Calculated properties

formula & case & method & result \\
\hline
AlN & complex formed by a Zr substitutional on Al and a Si substitutional on Al ($\mathrm{Zr_{Al}}$–$\mathrm{Si_{Al}}$), charge 0, spin 1, about C1 symmetry, nucleus: Al with 4 N at 1.87 to 1.92 Å, 2.88 Å from the atom with the most spin & HSE06 & e²qQ/h of ²⁷Al -2.14 MHz; asymmetry parameter of the electric-field-gradient (EFG) tensor 0.32; Voronoi atomic spin population ρ 0.053 electrons; spin-up minus spin-down s occupation in the atom's PAW sphere 0.002 electrons; local p-channel spin population (PAW-sphere projection) 0.002 electrons; d-projected spin magnetization within the atom's PAW sphere 0.011 electrons \\
sapphire (Al$_2$O$_3$) & Re substitutional on Al ($\mathrm{Re_{Al}}$), charge -1, spin 1/2, about C1 symmetry, nucleus: Al with 6 O at 1.81 to 2.00 Å, 3.28 Å from the atom with the most spin & PBEsol on HSE06 geometries & e²qQ/h of ²⁷Al -3.85 MHz; Voronoi atomic spin population ρ 0.004 electrons \\